cubic GaAs (gallium arsenide) in F-43m, P substituting for As at the As core of a 90° Shockley partial, Burgers vector 1/6⟨112⟩, line along ⟨110⟩, glide plane (111), core structure: glide set, with the double-period reconstruction, one defect per 16.0 Å of line by r2SCAN -> distance between phosphorus and its closest atom in the bulk, charge 0 2.39 Å, q_Löwdin(P), bulk, defect charge 0 -0.07 e, relaxation volume Ω_rel in the bulk for charge state 0 -5.4 Å3
amorphous In-Ga-Zn oxide (In:Ga:Zn = 3:2:1), O atom (of those within 4 Å) whose 1s level changes most at an O vacancy (charge +2) by r²SCAN ΔSCF (remark: not checked against measurements; a learned potential made the glass; without the cell's charged background, about 0.2 eV higher per unit of positive charge; some sites aren't minima in HSE06; some sites include a lasting rearrangement of the glass) -> mean O 1s core-level binding-energy shift over 36 sites (relative to the O mean in the defect-free film) 0.38 eV, O 1s core-level binding energy shift relative to the O average in the defect-free film (minimum over 36 sites) -0.66 eV, O 1s binding energy minus its mean over O atoms in the defect-free film, highest of 36 sites 1.46 eV, ΔBE(O 1s) vs. the defect-free film's O mean, avg. of the 4 sites bonded to 2 In + 1 Ga 0.18 eV, O 1s BE shift vs. the defect-free film's O mean (average of the 5 sites with 2 In, 1 Ga, and 1 Zn nearest neighbors) 0.62 eV, O 1s core-level shift (CLS) averaged over the 3 sites with 3 In as bonded neighbours and referenced to the mean O binding energy in the defect-free film 0.13 eV
amorphous Ga-Zn oxide (Ga:Zn = 5:1), O atom (bonded to 2 Ga and 1 Zn; 3.03 Å from the defect) at interstitial H (charge -1; as H on metal; nearest metals Zn at 1.7 Å, Ga at 1.7 Å, Zn at 2.8 Å, Ga at 3.1 Å and Ga at 3.1 Å) by r2SCAN (remark: not checked against measurements; a learned potential made the glass; usually not the lowest form at this charge; without the cell's charged background, about 0.2 eV higher per unit of positive charge; with the core hole its sign may differ) -> initial-state ΔBE(O 1s) vs. the O mean in the defect-free film -0.34 eV, O 1s BE shift (initial state only, same atom, defective minus pristine) -0.08 eV
hydroxylated hexagonal La2O3(0001), with 10.0 OH per nm², band of the antisymmetric deformation of CH3 bonded to Si (6 modes per cell) at the reacting site after the step O-H* + SiMe3(NMe2) → O-SiMe3* + HNMe2, 1.2 nm² cell by PBEsol (remark: not checked against measurements; one of several forms of this termination; the product may have lower forms) -> out-of-plane IR intensity per cell 5.6 km/mol
α-cristobalite SiO2(101) with 4.9 single silanols per nm², reaction O-H* + SiH2(NMe2)2 → O-SiH2(NMe2)* + HNMe2 (first ligand exchange), 1.63 nm² cell by HSE06-D3(BJ)//r²SCAN+rVV10 with a CCSD(T) cluster correction (remark: r2SCAN+rVV10 missed its lab check on barriers; other bonds change too; the saddle may be that of another motion) -> activation energy (from an intermediate) 0.59 eV, transition-state energy relative to the separated reactants -0.64 eV, E_a,rev from an intermediate 1.35 eV, overall barrier E_b (biggest climb from any state to a downstream state, up to and including desorption) 1.00 eV
amorphous In-Ga-Zn oxide (In:Ga:Zn = 1:4:1), O atom (bonded to 1 In, 1 Ga and 1 Zn; 3.41 Å from the defect) at interstitial H (charge -1; as a hydroxyl; nearest metals Zn at 2.4 Å, Ga at 2.5 Å, In at 2.6 Å, Zn at 2.7 Å and Zn at 2.7 Å) by HSE06 on r²SCAN geometries (remark: such values missed their lab check; a learned potential made the glass; it may ionize in a larger cell; metals trap two of the electrons, and in HSE06 such forms are almost never as stable as charge +1) -> C_Q(¹⁷O) 5.01 MHz
clean β-Si3N4(0001) surface, etch step SF4(g) → 3 F (each on 1 Si) + SF (on 1 N), with the surface's Si-N parted, and Si-N and Si-N formed (SF4 breaking its S-F bond), computational cell spanning 1.50 nm² in the surface plane by rev-vdW-DF2//r²SCAN+rVV10 (remark: not checked against measurements; the surface is metastable, as it has a lower form) -> E(product) − E(separated reactants) -7.84 eV
Ir(111) (clean), band of the bend of IrH bonded to 9 Ir and Si (the higher in wavenumber of 2 such; one mode per cell) at the reacting site after the step SiH3* → SiH2* + H* (earlier: SiH4 dissociates at its bond to H), cell covering 1.0 square nanometres by PBEsol (remark: such values missed their lab check in r2SCAN+rVV10; one H had left the Si atom beforehand, which the equation doesn't show; the product may have lower forms) -> harmonic frequency 388 cm-1
Si3N4-covered Si(111), N atom (bonded to 1 H at 1.02 Å and 2 Si at 1.71 to 1.76 Å; 2.9 Å from the defect's centre; 5.6 Å into the amorphous Si3N4 from the other interface) at an N vacancy (charge +1; 3.6 Å into the amorphous Si3N4 from the interface) in a stack by PBEsol ΔSCF on HSE06 geometries (remark: atoms' shifts narrowly missed their lab check; one small model of the interface; atoms move off their sites) -> N 1s chemical shift from the average binding energy in the bulk-like region of the amorphous Si3N4 in the absence of the defect 1.56 eV, initial-state (IS) core-level shift ΔE_IS of N 1s, with the mean binding energy inside the defect-free amorphous Si3N4 taken as zero 1.44 eV, final-state shift ΔE_FS(N 1s) vs. the mean line inside a-Si3N4 without the defect 0.12 eV
amorphous In2O3, O atom (bonded to 4 In at 2.12 to 2.25 Å), defect-free, quenched sample 7 by r2SCAN (remark: such values missed their lab check; a learned potential made the glass) -> C_Q(¹⁷O) 1.36 MHz, η_Q 0.74
wurtzite BeO in P63mc, La on Be's site, charge +1, no free-carrier scattering, 1e20 defects/cm³, 300 K, relaxation-time approximation by HSE06 (partly with r²SCAN force constants) + T-matrix and Boltzmann transport (remark: the same calculation in r2SCAN missed its lab check on dopants that give free carriers; the defect's scattering is probably a little low) -> upper cutoff frequency for 50% of the cumulative phonon thermal conductivity 10 THz, MFP below which phonons contribute 50% of the lattice thermal conductivity 32 nm
amorphous ternary oxide containing indium and zinc in a mole ratio of 1 to 5, O atom (bonded to 4 Zn; 2.86 Å from the defect) at an O vacancy holding one H (charge -1; as H on metal; the missing O was bonded to 2 In and 2 Zn; nearest metals Zn at 1.8 Å, In at 2.3 Å, In at 2.4 Å, Zn at 2.7 Å and Zn at 3.6 Å) by r2SCAN (remark: not checked against measurements; a learned potential made the glass; it may ionize in a larger cell; metals trap two of the electrons, and in HSE06 such forms are almost never as stable as charge +1; without the cell's charged background, about 0.2 eV higher per unit of positive charge; with the core hole its sign may differ) -> initial-state ΔBE(O 1s) vs. the O mean in the defect-free film 0.36 eV, O 1s BE shift (initial state only, same atom, defective minus pristine) 0.04 eV
4H-SiC(0001), with one OH on each top Si atom, ordered monolayer of the silanetriol C11H26O4Si (O-H* + R-Si(OH)3 → O-Si(OH)2R* + H2O, R = 11-hydroxyundecyl), molecules packed at 3.49 per nm², 2 to a cell by r²SCAN+rVV10 on rev-vdW-DF2 geometries (remark: this kind of calculation missed its lab check; on the hexagonally stacked one of this polytype's two terraces; such changes were mostly too negative; the silanes aren't cross-linked; the uncoated slab has two close forms, which differ in work function) -> Φ_coated − Φ_uncoated (step in E_vac at zero band bending) 1.37 eV
the reaction cyclo[C(CH3)CH2CH2CH2CH]* → cyclo[C(CH3)CH2CH2CHCH]* + H* on Si-terminated ZrSi2(021) (axes c < a < b) by rev-vdW-DF2 (remark: this method missed its lab check) -> reaction barrier measured from the adsorbed reactant 0.93 eV, TS energy vs. gas-phase reactant -0.14 eV
amorphous In-Ga-Zn-O (In:Ga:Zn = 5:1:6), O atom (bonded to 3 In; 2.98 Å from the defect) at an O vacancy with one H 2.0 Å away (charge -1; as H on metal; the missing O was bonded to 1 In, 1 Ga and 1 Zn; the metals nearest to the vacant site are Zn at 1.6 Å, Ga at 1.7 Å, In at 2.3 Å, Zn at 3.4 Å and In at 3.4 Å) by LAK on r²SCAN geometries (remark: such values missed their lab check; a learned potential made the glass; it may ionize in a larger cell; metals trap two of the electrons, and in HSE06 such forms are almost never as stable as charge +1; the sign means little, as η is near 1) -> C_Q(¹⁷O) 3.04 MHz
bare Rh(111), band of the in-plane vibration of H bonded to three Rh (8 modes per cell) at the reacting site after the step SiH3* → SiH2* + H* (earlier: SiH4 dissociates at its bond to H), 1.0 nm² cell by PBEsol (remark: not checked against measurements; two H had left the Si atom beforehand, which the equation doesn't show; the product may have lower forms) -> out-of-plane IR intensity per cell 0.7 km/mol
tetragonal TiAlN2 in I4_1/amd, point defect Sb(Ti), ordered phase of the alloy by RPBE on r²SCAN geometries (remark: not checked against measurements) -> solution energy of Sb relative to bulk Sb and bulk Ti 7.89 eV
reaction of Co(CH2CHCH2)(CO)3(g) with 3 HCOOH(g) to give Co(s), 9 CO(g) and 11/2 H2(g) by r²SCAN+rVV10//rev-vdW-DF2 (remark: this method missed its lab check, putting depositions too far uphill) -> E_elec(products) − E_elec(reactants) 10.45 eV, Gibbs free energy of reaction at 200 °C and 1 bar partial pressure of each gas 2.04 eV, Gibbs free energy of reaction at 300 °C and 1 bar partial pressure of each gas 0.61 eV, Gibbs free energy of reaction at 400 °C and 1 bar partial pressure of each gas -0.83 eV
bilayer of HfSSe (S-Hf-Se from the bottom) on GaSe sliding from AbbA BcA to AbbA CaB stacking, stacking sequence read from the bottom up, capital letters denote anions, lattice-matched by strain by HSE06-D3(BJ) on r²SCAN+rVV10 geometries (remark: not checked against measurements) -> change in the electrostatic potential discontinuity, top-side minus bottom-side vacuum 20.2 mV, switchable 2D polarisation (half the magnitude of the change in vertical dipole per unit area) 0.089 pC/m
bare Ru(0001), band of the Ru-C stretch of C bonded to O and Ru (one mode per cell) at the reacting site before the step W(CO)5* → W(CO)4* + CO* (earlier: W(CO)6 dissociates at its bond to CO), 1.0 nm² cell by rev-vdW-DF2 (remark: such values missed their lab check in r2SCAN+rVV10) -> harmonic frequency 473 cm-1
gaseous SiHBrI2, name: bromodiiodosilane by binary-encounter-Bethe (BEB) theory on G0W0 levels//ωB97X-D3(BJ) (remark: not checked against measurements) -> electron ionization (EI) cross-section peak energy 56 eV
initially unpassivated niobium (110) surface with nitrogen adsorbed to an areal density of 13.0 atoms/nm², simulation cell with a 0.92 nm² cross-section parallel to the surface by r²SCAN+rVV10 (remark: a rebuilt layer, which a real surface needn't reach; from a provisional projection) -> pre-modification mean ICOHP of the Nb-Nb back bonds that survive, at surface Nb that becomes bonded to 1 added N -1.85 eV, ⟨ICOHP⟩ of intact Nb–Nb backbonds, after modification, surface Nb with 1 added N -1.64 eV
B1 magnesium oxide, N(O)–H(i), charge +1, spin 1/2, about Cs symmetry, nucleus: O with 6 Mg at 2.10 to 2.12 Å, 2.96 Å from the atom with the most spin, mean of 2 alike by r²SCAN on HSE06 geometries (remark: in a test radical the isotropic part was over 25% off the all-electron value) -> ¹⁷O isotropic hyperfine coupling constant -1.33 MHz, anisotropic ¹⁷O hyperfine coupling constant b (A∥ = a + 2b) -2.78 MHz
2H polytype of MoTe2 (P63/mmc) with oxygen replacing 6.25% of the tellurium (1.6×10²¹ dopant atoms per cm³), undoped r2SCAN+rVV10 cell shape and volume, layered bulk with periodically placed neutral dopants by r²SCAN+rVV10 (remark: not checked against measurements) -> ⟨Δa/a⟩ expected on full cell relaxation -0.796 %, (c − c₀)/c₀ expected on cell optimisation 0.685 %, stress-free strain perpendicular to c -1.537 %, dopant-induced linear strain normalized to dopant density -4.91 Å3, calculated bandgap shift caused solely by the dopants' lattice strain 0.076 eV